Within RPBE//r2SCAN+rVV10, GaN(0001) with 75% of the surface Ga atoms terminated by OH and 25% by H2O, after replacement of 8.6 OH/nm² with Cl (1.05 nm² supercell) (remark: a rebuilt layer, which a real surface needn't reach; the polar slab has an unscreened field; the starting surface has a lower form) is found to have a modification-induced vacuum level shift, measured against the potential deep inside the slab of 1.11 eV.